## polar orthorhombic (Pca21) ZrO2, (101) film, 0% biaxial strain, homogeneous switching via Pbcm with O crossing the cation planes
PBEsol results
remark: the same calculation in r2SCAN+rVV10 missed its lab check; real films switch at far lower fields
forward intrinsic coercive field (maximum-slope estimate from the switching path): 14.8 MV/cm
theoretical intrinsic coercivity from the steepest slope of the polarization-reversal path, backward: 14.8 MV/cm

## amorphous In-Zn oxide (In:Zn = 1:5), Zn atom (bonded to 4 O; 2.90 Å from the defect) at interstitial H (charge +1; as a hydroxyl; nearest metals Zn at 2.4 Å, Zn at 2.6 Å, Zn at 2.6 Å, Zn at 2.8 Å and Zn at 2.9 Å)
HSE06 on r2SCAN geometries results
remark: such values missed their lab check; a learned potential made the glass; includes a lasting rearrangement of the glass
⁶⁷Zn quadrupolar coupling constant C_Q: 35.5 MHz

## diamond-cubic Ge [Fd-3m], S on Ge's site, charge +2, no free-carrier scattering, 1e20 defects/cm³
PBEsol (partly with r2SCAN force constants) + T-matrix and Boltzmann transport results
remark: the same calculation in r2SCAN missed its lab check on dopants that give free carriers; from a small supercell, whose images affect the defect strongly; the host's gap nearly or wholly closes in this functional; the force constants are rough; sensitive to a small gap between the defect's levels
lattice thermal conductivity κ_L at 200 K: 58.7 W m⁻¹ K⁻¹
lattice thermal conductivity κ_L at 400 K: 30.0 W m⁻¹ K⁻¹
lattice thermal conductivity κ_L at 600 K: 19.7 W m⁻¹ K⁻¹

## RuAl(110)-supported Au_5 cluster (bare support), lowest-energy 3D or upright configuration
PBEsol results
shortest Au-Au distance in the cluster: 2.72 angstrom
shortest distance to a surface Al atom: 2.58 angstrom
Bader net charge on the supported cluster (positive = electron-deficient): -1.75 e
cluster net spin magnetic moment from Hirshfeld analysis: 0.0 Bohr magnetons
adhesion energy relative to the free cluster frozen in its supported geometry (positive = bound): 10.59 eV

## NH2 adsorbed on Ru(10-15) precovered with 1.8 PhEt per nm², 1.69 nm² cell, PhEt: ethylbenzene
rev-vdW-DF2 results
remark: this method missed its lab check on clean surfaces; the clean surface's cell may differ in width
change in adsorption energy relative to the clean surface (positive = weaker binding): 0.21 eV

## α-cristobalite SiO2 (101) with silanol number α_OH = 4.9 nm⁻² (single silanols), O atom (in CH5O3Si; bonded to O and Si) of the adsorbed product of the step O-SiH2Me* + O3 → O-SiHMe(OOOH)* (earlier: SiH3Me binds at O-H and loses H as H2), surface coverage 0.61 nm⁻²
HSE06 ΔSCF on r2SCAN+rVV10 geometries results
remark: not checked against measurements; the product may have lower forms
O 1s core-level shift with respect to O bound to another O in gaseous O3: -3.04 eV

## the gas-phase dissociation MnCp(CO)2(CNMe) → Mn(CO)2(CNMe) + Cp, CNMe: methyl isocyanide
ωB97M-V//ωB97X-D3(BJ) results
remark: not checked against measurements; the double hybrid and the other functionals disagree
dissociation energy at 0 K: 4.38 eV

## Zn-substituted GaP (F-43m, 1.56% Zn occupancy on the Ga site, 3.9×10²⁰ cm⁻³), regularly spaced neutral dopants, constrained to the pristine r2SCAN cell, no SO coupling
r²SCAN results
remark: the same calculation in HSE06 missed its lab check
Drude effective mass for an equal density of holes in the rigid bands of the undoped host: 0.440 m_e
unscreened plasmon energy of the undoped host at matched hole density in the rigid-band approximation (RBA): 1.10 eV

## MoSi2 [I4/mmm], Cl migration by the interstitial mechanism, on the way Cl takes a site of Si and pushes that atom out
r²SCAN results
remark: not checked against measurements
classical energy barrier to three-dimensional migration (no ZPE): 1.59 eV
ZPE-corrected migration barrier for 3D diffusion: 1.55 eV

## rutile titanium dioxide, Ni atom occupying a Ti lattice site, total spin moment of 2 μB in the +2 charge state and 1 μB in the +1 charge state
HSE06 + one-dimensional multiphonon theory results
remark: the same atoms are lower as another defect; the spin is unsure; one charge is never the lowest (negative U); depends on the cell's size; the host also self-traps holes; from an extrapolated curve; such values missed their lab check badly, and real capture can be far faster
direct multiphonon hole capture cross-section at room temperature, charge state +1: 4e-16 cm²
direct multiphonon hole capture cross-section at 150 K, charge state +1: 7.7e-17 cm²
direct multiphonon hole capture cross-section at 450 K, charge state +1: 8.5e-16 cm²
hole trapping coefficient at room temperature via direct multiphonon emission, trap charge state +1 prior to capture: 2.9e-09 cm³/s
apparent activation energy E_σ for hole capture at charge +1, from the cross-section near 300 K: 0.06 eV

## amorphous In-Zn oxide (In:Zn = 2:1), O atom (bonded to 2 In and 2 Zn at 1.92 to 2.21 Å), defect-free, quenched sample 3
HSE06 on r2SCAN geometries results
remark: such values missed their lab check; a learned potential made the glass
nuclear quadrupole coupling constant C_Q of ¹⁷O: -1.68 MHz

## hydroxylated monoclinic HfO2(-111) (2.3 terminal and 2.3 bridging OH per nm²) with OH replaced by F at 3.1 per nm², recoil ejection of F from the surface, F recoil perpendicular to and away from the surface, site 1.11 Å below the outermost atom, 2 F–Hf surface bonds, cell area 1.31 nm², 0 K
r2SCAN molecular dynamics results
remark: not checked against measurements
outward kinetic energy of escaped fluorine (estimated, 8.796 eV recoil): 0.56 eV
outward kinetic energy of escaped fluorine (estimated, 10.7 eV recoil): 2.49 eV